Crystal & System & Theory & Ge-H distance (bond to the leaving group) [Å] & Magnitude of the imaginary frequency [cm-1] & Ge-O distance (forming bond) [Å] & Angle between the forming bond and the bond to the leaving group [degrees] \\
\hline
the first transition state in the aqueous oxidation of the Ge-H bond of Ge(GeH3)F2-H (a cluster model of germanium) by peracetic acid & 3 further explicit waters, etchant at 1 mol/L, multistep oxidation; at this point: Ge-O forms and H transfer & B3LYP-D4/C-PCM & 1.532 & 440 & 2.248 & 80 \\